{"compound": "Al2BAs3(010) slab", "space_group": "Imm2, #44", "system": "11.4 Å slab", "method": "optPBE-vdW", "specific surface energy [J m-2]": 1.0}
{"compound": "Ag2ClBr(010) slab", "space_group": "Fmm2, #42", "system": "5.9 Å slab", "method": "DFT (r2SCAN)", "specific surface energy [J m-2]": 0.1}
{"compound": "CrMo2CN2(11-20) slab", "space_group": "P-6m2, #187", "system": "7.0 Å slab", "method": "r2SCAN+rVV10", "specific surface energy [J m-2]": 3.1}
{"compound": "CaMgAu2(11-20) slab", "space_group": "R-3m, #166", "system": "7.0 Å slab", "method": "BLYP", "remark": "doubtful: it includes the strain energy of another functional's geometry", "specific surface energy [J m-2]": 0.7}